Simulation summary

slab model of the antipolar orthorhombic Pbca HfO2 (100) surface (free-standing, 6 cation layers), indexed with a = 10.0 Å, b = 5.2 Å, c = 5.0 Å, coverage of 1 NH3 per 26 Å² on each surface
functional: one-shot HSE06 on r2SCAN+rVV10 orbitals and geometries
remark: not checked against measurements; sensitive to the arrangement of H; the k-mesh can miss a band edge
ionisation energy (mean of both faces): 6.17 eV
electron affinity (mean of both faces): 0.68 eV
calculated band gap (counting any surface states): 5.50 eV

a free-standing (111) film of 5 cation layers cut from polar orthorhombic (Pca21) Hf0.5Zr0.5O2, polar axis c, Hf and Zr in alternate planes, at -3% biaxial strain, with 1 × (OH⁻ added on the positive face and H⁺ added on the negative face) per 43 Å² cell
functional: r2SCAN+rVV10
remark: not checked against measurements; sensitive to the arrangement of H; the k-mesh can miss a band edge
ionisation energy (polarization's positive face): 6.59 eV
ionisation energy (polarization's negative face): 6.53 eV
electron affinity (polarization's positive face): 2.15 eV
electron affinity (polarization's negative face): 2.09 eV
calculated band gap (counting any surface states): 4.44 eV

freestanding (010)-oriented ZrO2 thin film 4 cation layers thick, cut from the ferroelectric orthorhombic Pca2_1 phase, polar axis ∥ c, double-sided H2O adsorption at 2 per 27 Å² per face
functional: one-shot HSE06 on r2SCAN+rVV10 orbitals and geometries
remark: not checked against measurements; it may have no barrier to the lower form; sensitive to the arrangement of H; only metastable; the k-mesh can miss a band edge
ionisation energy (mean of both faces): 8.14 eV
electron affinity (mean of both faces): 2.26 eV
calculated band gap (counting any surface states): 5.88 eV